We ran r²SCAN+rVV10 on rocksalt-structured GaN with substitutional Y at a cation fraction of 41.7% (fully relaxed, single Ga₂₈Y₂₀N₄₈ SQS) and found that its crystal volume per cation-sublattice site is 24.48 Å^3.

When polar orthorhombic (Pca2_1) HfO₂, Gd on 6.25% of cation sites, Ti on 3.12% of cation sites, compensating O vacancies on 1.56% of O sites (σ = 0, Hf₂₉Gd₂TiO₆₃ SQS (one configuration), homogeneous P reversal through P4_2/nmc) is calculated with r²SCAN+rVV10 (remark: the tetragonal structure is distorted; 4f levels left out), the VTS per cation is 33.61 Å^3 and the theoretical band gap (at the transition state) is 3.86 eV.

We ran r²SCAN+rVV10 on vacancy-compensated Gd-doped Pca2₁ HfO₂, Gd on 6.25% of cation sites and vacancies on 1.56% of O sites (σ = 0, Hf₃₀Gd₂O₆₃ SQS (one configuration), homogeneous P reversal through P4_2/nmc) (remark: the tetragonal structure is distorted; 4f levels left out) and found that its VTS per cation is 33.62 Å^3 and its theoretical band gap (at the transition state) is 4.30 eV.

When wurtzite-type GaN with boron substituted on 8.33% of the cation sites ((0001) thin film under -2% biaxial strain, one quasirandom Ga₄₄B₄N₄₈ supercell) is calculated with r²SCAN+rVV10, the crystal volume per cation-sublattice site is 20.89 Å^3, the lattice constant ratio (c/a) is 1.680, the u_avg (wurtzite internal parameter) is 0.3723 and the average in-plane stress (positive = tensile, negative = compressive) is -10.3 GPa.

When antipolar orthorhombic (Pbca) ZrO₂ doped with 12.5 cat.% Sb, charge-compensated by oxygen vacancies on 3.12% of the O sites (fully relaxed, single Zr₂₈Sb₄O₆₂ SQS) is calculated with r²SCAN+rVV10, the crystal volume per cation-sublattice site is 34.38 Å^3.

We ran r²SCAN+rVV10 on polar orthorhombic (Pca21) HfO2 with Be on 3.12% of the cation sites and compensating vacancies on 1.56% of the O sites (stress-free, one quasi-random Hf31BeO63 cell, uniform polarization reversal with the polar and spacer layers swapping roles) (remark: another path to the same state is lower) and found that its VTS per cation is 35.35 Å^3 and its theoretical band gap (at the transition state) is 4.60 eV.

We ran r²SCAN+rVV10 on polar orthorhombic (Pca21) ZrO2 with Fe on 6.25% of the cation sites and compensating vacancies on 1.56% of the O sites (stress-free, one quasi-random Zr30Fe2O63 cell, lowest unconstrained path found for polarization reversal in 32 formula units) and found that its VTS per cation is 33.86 Å^3 and its theoretical band gap (at the transition state) is 2.08 eV.

We ran r²SCAN+rVV10 on polar orthorhombic (Pca21) HfO2 with Y on 12.5% of the cation sites and Ta on 12.5% of the cation sites (stress-free, one quasi-random Hf24Y4Ta4O64 cell, uniform polarization reversal with the polar and spacer layers swapping roles) (remark: another path to the same state is lower) and found that its VTS per cation is 35.59 Å^3 and its theoretical band gap (at the transition state) is 4.61 eV.

When vacancy-compensated Sb-doped Pca2₁ Hf₀.₅Zr₀.₅O₂, Sb on 18.8% of cation sites and vacancies on 4.69% of O sites (zero external stress, single Hf₁₃Zr₁₃Sb₆O₆₁ SQS cell, concerted ferroelectric switching by O migration across the cation layers via Pbcm) is calculated with r²SCAN+rVV10, the VTS per cation is 33.79 Å^3 and the theoretical band gap (at the transition state) is 2.03 eV.

When the polar Pca2₁ phase of ZrO₂ with 6.25 cat.% Y and 6.25 cat.% Ta (Zr₂₈Y₂Ta₂O₆₄ SQS supercell, one configuration, matched to the polar phase's (001) plane at +2% biaxial strain, own lowest-energy orientation) is calculated with r²SCAN+rVV10, the crystal volume per cation-sublattice site is 34.82 Å^3 and the average in-plane stress (positive = tensile, negative = compressive) is 6.0 GPa.

When wurtzite-type ZnO with magnesium substituted on 16.7% of the cation sites ((0001) film, biaxial strain ε = -1%, one Zn₄₀Mg₈O₄₈ quasirandom cell, lowest-lying unconstrained +P to −P path found, 48 f.u.) is calculated with r²SCAN+rVV10, the VTS per cation is 23.66 Å^3, the lattice parameter ratio c/a of the transition-state structure is 1.669 and the theoretical band gap (at the transition state) is 1.59 eV.

We ran r²SCAN+rVV10 on h-BN-like Al₀.₇₅Sc₀.₂₅N with 8.33% Y substitution on the cation sublattice, layers constrained to be planar (in-plane cell vectors of the wurtzite phase's (0001) plane scaled by +2% biaxial strain, one special quasi-random Al₃₂Sc₁₂Y₄N₄₈ cell) and found that its crystal volume per cation-sublattice site is 21.72 Å^3, its lattice constant ratio (c/a) is 1.335 and its average in-plane stress (positive = tensile, negative = compressive) is -13.3 GPa.

We ran r²SCAN+rVV10 on the polar Pca2₁ phase of ZrO₂ with 6.25 cat.% In and 6.25 cat.% Nb (stress-free boundary conditions, one quasirandom Zr₂₈In₂Nb₂O₆₄ simulation cell, whole-cell polarization switching that swaps polar and spacer layers) (remark: another path to the same state is lower) and found that its VTS per cation is 36.24 Å^3 and its theoretical band gap (at the transition state) is 4.05 eV.

When wurtzite AlN with La on 25% of the cation sites, with the dopants filling adjacent basal planes in turn (stress-free, Al36La12N48 cell, uniform polarization reversal through the layered hexagonal structure) is calculated with r²SCAN+rVV10 (remark: the band's highest image may be no saddle), the VTS per cation is 27.75 Å^3, the lattice parameter ratio c/a of the transition-state structure is 1.296 and the theoretical band gap (at the transition state) is 1.28 eV.

When vacancy-compensated Ga-doped Pca2₁ Hf₀.₅Zr₀.₅O₂, Ga on 6.25% of cation sites and vacancies on 1.56% of O sites ((111) thin film under -1% biaxial strain, one quasirandom Hf₁₅Zr₁₅Ga₂O₆₃ supercell) is calculated with r²SCAN+rVV10, the crystal volume per cation-sublattice site is 32.99 Å^3, the mean anion polar displacement (fluorite reference) is 0.245 angstrom and the average in-plane stress (positive = tensile, negative = compressive) is -3.7 GPa.

When the polar Pca2₁ phase of ZrO₂ with 3.12 cat.% In and 3.12 cat.% Ta (stress-free boundary conditions, one quasirandom Zr₃₀InTaO₆₄ simulation cell, whole-cell polarization switching that swaps polar and spacer layers) is calculated with r²SCAN+rVV10 (remark: the band's highest image may be no saddle; another path to the same state is lower), the VTS per cation is 36.84 Å^3 and the theoretical band gap (at the transition state) is 4.75 eV.

We ran r²SCAN+rVV10 on the polar Pca2₁ phase of HfO₂ with 3.12 cat.% Y and 3.12 cat.% Nb (stress-free, single Hf₃₀YNbO₆₄ special quasirandom structure, lowest-barrier path found without constraints for polarization reversal in 32 formula units) and found that its VTS per cation is 32.98 Å^3 and its theoretical band gap (at the transition state) is 3.58 eV.

We ran r²SCAN+rVV10 on polar orthorhombic HfO₂ (space group 29) with a cation-site Sn fraction of 6.25% (zero external stress, single Hf₃₀Sn₂O₆₄ SQS cell, concerted ferroelectric switching by O migration across the cation layers via Pbcm) and found that its VTS per cation is 32.29 Å^3 and its theoretical band gap (at the transition state) is 4.50 eV.

When scandium-doped zinc blende AlN, 25 at.% on the cation sublattice (fully relaxed, single Al₃₆Sc₁₂N₄₈ SQS) is calculated with r²SCAN+rVV10, the crystal volume per cation-sublattice site is 22.63 Å^3.

We ran r²SCAN+rVV10 on wurtzite-structure GaN containing 8.33 at.% strontium and 8.33 at.% silicon relative to total cations (fully relaxed, single Ga₄₀Sr₄Si₄N₄₈ SQS) and found that its crystal volume per cation-sublattice site is 23.48 Å^3, its lattice constant ratio (c/a) is 1.631 and its u_avg (wurtzite internal parameter) is 0.3768.

We ran r²SCAN+rVV10 on t-phase Hf₀.₅Zr₀.₅O₂ (P42/nmc) with 6.25% Cd (cation-site basis) and 3.12% compensating O vacancies (O-site basis) (fully relaxed, single Hf₁₅Zr₁₅Cd₂O₆₂ SQS) (remark: the tetragonal cell is distorted, and is tetragonal only on average) and found that its crystal volume per cation-sublattice site is 33.49 Å^3.

We ran r²SCAN+rVV10 on polar orthorhombic (Pca21) HfO2 with Sc on 3.12% of the cation sites and F on 1.56% of the anion sites (stress-free, one quasi-random Hf31ScO63F cell, uniform polarization reversal with oxygen crossing the cation planes, through Pbcm) and found that its VTS per cation is 32.32 Å^3 and its theoretical band gap (at the transition state) is 4.89 eV.

We ran r²SCAN+rVV10 on Ge-substituted ZrO₂ with the tetragonal P42/nmc structure and an Ge cation fraction of 3.12% (fully relaxed, single Zr₃₁GeO₆₄ SQS) and found that its crystal volume per cation-sublattice site is 33.48 Å^3.

When wurtzite-type GaN with lanthanum substituted on 8.33% of the cation sites (stress-free, single Ga₄₄La₄N₄₈ special quasirandom structure, lowest-barrier path found without constraints for polarization reversal in 48 formula units) is calculated with r²SCAN+rVV10, the VTS per cation is 24.57 Å^3, the lattice parameter ratio c/a of the transition-state structure is 1.654 and the theoretical band gap (at the transition state) is 1.81 eV.

When wurtzite-type GaN with lanthanum substituted on 16.7% of the cation sites ((0001) film, biaxial strain ε = -3%, one Ga₄₀La₈N₄₈ quasirandom cell, lowest-lying unconstrained +P to −P path found, 48 f.u.) is calculated with r²SCAN+rVV10, the VTS per cation is 24.64 Å^3, the lattice parameter ratio c/a of the transition-state structure is 1.714 and the theoretical band gap (at the transition state) is 1.52 eV.

We ran r²SCAN+rVV10 on wurtzite AlN with Si on 6.25% of the cation sites and compensating vacancies on 2.08% of the cation sites ((0001) film at +2% biaxial strain, one quasi-random Al44Si3N48 cell) and found that its crystal volume per cation-sublattice site is 21.18 Å^3, its lattice constant ratio (c/a) is 1.555, its u_avg (wurtzite internal parameter) is 0.3871 and its average in-plane stress (positive = tensile, negative = compressive) is 8.7 GPa.

When vacancy-compensated Ni-doped Pca2₁ Hf₀.₅Zr₀.₅O₂, Ni on 6.25% of cation sites and vacancies on 3.12% of O sites (σ = 0, Hf₁₅Zr₁₅Ni₂O₆₂ SQS (one configuration), homogeneous P reversal through P4_2/nmc) is calculated with r²SCAN+rVV10 (remark: the tetragonal structure is distorted), the VTS per cation is 33.47 Å^3 and the theoretical band gap (at the transition state) is 2.50 eV.

When layered hexagonal GaN (layers constrained to be planar) co-doped with 4.17% Mg on the cation sublattice and 4.17% O on the anion sublattice (fully relaxed, single Ga₄₆Mg₂N₄₆O₂ SQS) is calculated with r²SCAN+rVV10, the crystal volume per cation-sublattice site is 22.21 Å^3 and the lattice constant ratio (c/a) is 1.414.

We ran r²SCAN+rVV10 on polar o-Hf₀.₅Zr₀.₅O₂ (Pca2_1) with a cation sublattice that is 12.5% W and 6.25% vacant, the vacancies compensating the W (σ = 0, Zr₁₄Hf₁₂W₄O₆₄ SQS (one configuration), homogeneous P reversal through P4_2/nmc) (remark: the polar phase is strongly distorted; the tetragonal structure is distorted) and found that its VTS per cation is 33.53 Å^3 and its theoretical band gap (at the transition state) is 2.77 eV.

We ran r²SCAN+rVV10 on vacancy-compensated Ca-doped Pca2₁ HfO₂, Ca on 3.12% of cation sites and vacancies on 1.56% of O sites ((111) thin film, in-plane biaxial strain -2%, one Hf₃₁CaO₆₃ quasirandom supercell, homogeneous ferroelectric switching along the Pbcm path in which O²⁻ penetrates the cation planes) and found that its VTS per cation is 32.07 Å^3 and its theoretical band gap (at the transition state) is 3.76 eV.

We ran r²SCAN+rVV10 on vacancy-compensated Y-doped Pca2₁ Hf₀.₅Zr₀.₅O₂, Y on 6.25% of cation sites and vacancies on 1.56% of O sites (stress-free, single Hf₁₅Zr₁₅Y₂O₆₃ special quasirandom structure, lowest-barrier path found without constraints for polarization reversal in 32 formula units) and found that its VTS per cation is 33.81 Å^3 and its theoretical band gap (at the transition state) is 4.21 eV.

We ran r²SCAN+rVV10 on vanadium-doped tetragonal HfO₂ (P42/nmc), 12.5% of cation sites occupied by V, with compensating vacancies on 3.12% of cation sites (fully relaxed, single Hf₂₇V₄O₆₄ SQS) (remark: the tetragonal cell is distorted, and is tetragonal only on average) and found that its crystal volume per cation-sublattice site is 33.09 Å^3.